Calculations on TiNbSi2 [Pmm2] with GGA-PBEsol yield an E_f of -0.5 eV/atom.

With r2SCAN meta-GGA, we obtain for lisitsynite (KBSi2O6) (+3% uniaxial strain along [001]) a strain energy of 5.089 meV atom⁻¹ and an applied uniaxial stress (σ > 0 for tension) of 4.499 GPa.